According to r²SCAN, Mn2 P2 S7 in C2 has a stiffness coefficient c11 of 47.5 GPa, a stiffness coefficient c12 of 21.9 GPa, a stiffness coefficient c13 of 13.2 GPa, a stiffness coefficient c22 of 38.5 GPa, a stiffness coefficient c23 of 12.1 GPa and a stiffness coefficient c33 of 67.1 GPa. According to r²SCAN, Ag1 Ba2 Ga3 Pd4 in P-4m2 has a B0 of 77 GPa. At the r²SCAN level, C1 Li1 N1 in Pnma shows an electron band mass of 1.30 m_e. According to r²SCAN, ScMoCr4 in F-43m has an optical reflectivity R at 450 nm of 64 %, an optical reflectivity R at 550 nm of 67 %, an optical reflectivity R at 633 nm of 68 % and an optical reflectivity R at 650 nm of 68 %. At the r²SCAN level, Cr2 Fe1 Pt9 in P4/mmm shows a ΔHf of -0.3 eV/atom. According to r²SCAN, Cu2 Ga2 La1 Y1 in P-3m1 (remark: metallic, and in good metals electrons carry most of the heat) has a bulk/shear modulus ratio of 2.10, a longitudinal elastic wave velocity (vl) of 4.45 km/s, a shear sound velocity of 2.40 km/s, a Debye-averaged speed of sound of 2.68 km/s, a Debye temp. of 291 K and a theoretical minimum κL of 0.68 W m⁻¹ K⁻¹. According to r²SCAN, Pd2 Sn1 Zr2 in P4/mbm has a G of 48.2 GPa, a modulus of elasticity of 130 GPa, a Poisson ratio of 0.35, a crystal density of 8.84 g/cm3, a bulk modulus of 142 GPa and a universal elastic anisotropy (AU) of 0.33. According to r²SCAN, Cu2 Sn2 Y1 in P4/nmm has a Cu–Sn nearest-neighbor distance of 2.48 Å and an Y–Sn nearest-neighbor distance of 3.27 Å. At the r²SCAN level, La12Rh6Bi in Im-3 shows a theoretical energy gap including spin-orbit interaction of 0.00 eV. At the r²SCAN level, Hf1 Ir1 Mg1 Rh1 in F-43m shows a stiffness coefficient c11 of 297 GPa, a stiffness coefficient c12 of 131 GPa and a stiffness coefficient c44 of 96.9 GPa. According to r²SCAN, Au1 C1 Hf2 in Cmcm has a stiffness coefficient c44 of 90.0 GPa, a stiffness coefficient c55 of 95.3 GPa and a stiffness coefficient c66 of 15.2 GPa. At the r²SCAN level, olivine-type Mg2SiSe4 shows a conduction-band density-of-states effective mass of 0.59 m_e, a Nc at 300 K of 1.1e+19 cm^-3, an E_CB2 − E_CB1 of 0.24 eV, an effective mass of holes of 0.93 m_e, a hole density-of-states effective mass of 0.93 m_e and an effective density of states for holes at T = 300 K of 2.3e+19 cm^-3. At the r²SCAN level, Ag1 Ba3 Rh1 in P21/m shows a Ba 5d projected DOS at the Fermi level (states/eV per Ba atom) of 0.45, a Rh 4d projected DOS at the Fermi level (states/eV per Rh atom) of 0.11 and an Ag 4d projected DOS at the Fermi level (states/eV per Ag atom) of 0.010. According to r²SCAN, B1 Pd6 Sn1 Sr2 in R-3m has a stiffness coefficient c11 of 142 GPa, a stiffness coefficient c12 of 64.4 GPa, a stiffness coefficient c13 of 77.8 GPa, a stiffness coefficient c33 of 149 GPa, a stiffness coefficient c44 of 33.9 GPa and a stiffness coefficient c14 of -9.3 GPa. According to r²SCAN+rVV10, Ag1 Cl1 I1 in C2/m has a plasma frequency of 0.45 eV, a Fermi-surface rms average of vF of 1.38 ×10⁵ m/s, a product of electrical resistivity ρ and carrier mean free path λ of 362 ×10⁻¹⁶ Ω m², a smallest intraband plasma frequency of 0.18 eV, an ωp,max of 0.66 eV and a resistivity–mean free path product along the best axis of 186 ×10⁻¹⁶ Ω m². At the r²SCAN level, Ag3 Ca4 Cu1 in Pmm2 shows a hyperbolic window width of 0.00 eV and a ⟨ε2^inter⟩ (800–2500 nm) of 27.